Crystal & Symmetry & System & Functional & Remark & Result \\
\hline
VWSn & I4/mmm & - & WC & - & DOS near E$_F$ (about ±0.2 eV) 0.941 states/eV per atom \\
Cu$_8$Ge & I4/mmm & (100)-oriented surface, 11.4 Å film & PBEsol & doubtful & DOS near E$_F$ (about ±0.2 eV) 0.298 states/eV per atom \\
Ir8Cu & I4/mmm & (100) surface, 4.0 Å film & HSE06 & - & DOS near E$_F$ (about ±0.2 eV) 0.671 states/eV per atom \\
PtAu$_2$ & P$\bar{3}$m1 & (11$\bar{2}$0)-oriented surface, 5.7 Å film & GAM & - & DOS near E$_F$ (about ±0.2 eV) 0.541 states/eV per atom \\
MgZrZn$_2$ & P4/mmm & - & OFR2 & - & DOS near E$_F$ (about ±0.2 eV) 0.512 states/eV per atom; avg. Fermi velocity v$_F$ 5.192 10⁵ m/s \\
La$_4$HfAs$_5$ & I4 & (100)-oriented surface, 9.4 Å film & r2SCAN & - & DOS near E$_F$ (about ±0.2 eV) 0.373 states/eV per atom \\
Zr$_6$NO$_2$ & Pnnm & (001)-oriented surface, 14.6 Å film & vdW-DF2 & - & DOS near E$_F$ (about ±0.2 eV) 0.672 states/eV per atom \\
PdAg$_3$ & Pmmn & (100)-oriented surface, 4.7 Å film & BLYP & - & DOS near E$_F$ (about ±0.2 eV) 0.381 states/eV per atom \\
Ag$_4$Al$_3$ & Cm & - & r²SCAN+D3(BJ) & - & DOS near E$_F$ (about ±0.2 eV) 0.282 states/eV per atom \\
BaLa2Co & R3m & (11-20) surface, 4.1 Å film & HSEsol & - & DOS near E$_F$ (about ±0.2 eV) 0.702 states/eV per atom \\
Pt3Au & Pmmm & (110) surface, 11.4 Å film & TASK & - & DOS near E$_F$ (about ±0.2 eV) 1.425 states/eV per atom \\
MnCu$_2$Ga & Fm$\bar{3}$m & - & r2SCAN & - & DOS near E$_F$ (about ±0.2 eV) 0.290 states/eV per atom; avg. Fermi velocity v$_F$ 8.570 10⁵ m/s; spin polarization near E$_F$ -5.99 %; largest local spin magnetic moment μ$_{spin}$ 3.806 Bohr magnetons \\
MoPd2Au2 & P-3m1 & - & BLYP & - & DOS near E$_F$ (about ±0.2 eV) 0.737 states/eV per atom \\
Ti$_3$In & Fm$\bar{3}$m & - & HSE06 & - & DOS near E$_F$ (about ±0.2 eV) 0.512 states/eV per atom; spin polarization near E$_F$ -11.35 %; largest local spin magnetic moment μ$_{spin}$ 1.699 Bohr magnetons \\
ScRhPtIn & I$\bar{4}$m2 & (100)-oriented surface, 12.8 Å film & HSE06 & - & DOS near E$_F$ (about ±0.2 eV) 0.328 states/eV per atom \\
HfZrBi & Pnma & (100)-oriented surface, 11.2 Å film & TASK & - & DOS near E$_F$ (about ±0.2 eV) 0.745 states/eV per atom \\
SrIr$_2$As$_2$ & I4/mmm & (100)-oriented surface, 4.0 Å film & HSE06 & - & DOS near E$_F$ (about ±0.2 eV) 0.738 states/eV per atom \\
Lu2Pt & Pnma & (001) surface, 12.7 Å film & vdW-DF-C09 & - & DOS near E$_F$ (about ±0.2 eV) 0.972 states/eV per atom \\
PdAl$_4$Si & I4$_1$/amd & (110)-oriented surface, 8.4 Å film & r²SCAN+SOC & - & DOS near E$_F$ (about ±0.2 eV) 0.331 states/eV per atom \\
Ir2O2F3 & - & (001) film, about 11 Å thick (on the ordered crystal's own axes), with Br for the outermost F & LDA & doubtful: the cells may be in different spin or electronic states, so their differences needn't come from the stated change & DOS near E$_F$ (about ±0.2 eV) 0.541 states/eV per atom \\
NiAs-type ScTe & P63/mmc & - & PBEsol & - & DOS near E$_F$ (about ±0.2 eV) 0.775 states/eV per atom; avg. Fermi velocity v$_F$ 3.434 10⁵ m/s \\
AgCu$_2$Al & Pmmn & (100)-oriented surface, 6.4 Å film & r2SCAN & doubtful & DOS near E$_F$ (about ±0.2 eV) 0.424 states/eV per atom \\
BaMg$_3$La$_2$ & P4/mmm & (110)-oriented surface, 11.3 Å film & BLYP & - & DOS near E$_F$ (about ±0.2 eV) 1.132 states/eV per atom \\
Rh$_2$PtIn & I4/mmm & (100)-oriented surface, 4.0 Å film & HISS & - & DOS near E$_F$ (about ±0.2 eV) 0.864 states/eV per atom \\
Nb$_4$W$_3$Mo$_4$ & C2/m & (110)-oriented surface, 8.9 Å film & HISS & - & DOS near E$_F$ (about ±0.2 eV) 0.542 states/eV per atom \\
hR24-WB3 & R-3m & (10-10) surface, 4.5 Å film & HSE06 & - & DOS near E$_F$ (about ±0.2 eV) 0.263 states/eV per atom \\
BaY$_4$In$_5$ & P4/mmm & - & PBEsol & doubtful & DOS near E$_F$ (about ±0.2 eV) 0.560 states/eV per atom \\
Ir5Rh4 & I4/mmm & - & r²SCAN+SOC & - & DOS near E$_F$ (about ±0.2 eV) 0.962 states/eV per atom \\
FeCo4Ni4 & I4/mmm & (001) surface, 3.5 Å film & r2SCAN & doubtful & DOS near E$_F$ (about ±0.2 eV) 0.754 states/eV per atom; spin polarization near E$_F$ -81.39 % \\
TaCo$_2$Ni & R$\bar{3}$m & (0001)-oriented surface, 12.3 Å film & r2SCAN & - & DOS near E$_F$ (about ±0.2 eV) 0.593 states/eV per atom; spin polarization near E$_F$ -69.25 %; largest local spin magnetic moment μ$_{spin}$ 1.169 Bohr magnetons \\
Heusler ErAu$_2$In & - & - & EV93 & - & DOS near E$_F$ (about ±0.2 eV) 2.099 states/eV per atom; avg. Fermi velocity v$_F$ 2.135 10⁵ m/s; spin polarization near E$_F$ -78.37 %; largest local spin magnetic moment μ$_{spin}$ 2.564 Bohr magnetons \\
Rh$_2$Pt & I4/mmm & (101)-oriented surface, 10.5 Å film & PBEsol+SOC & - & DOS near E$_F$ (about ±0.2 eV) 1.590 states/eV per atom \\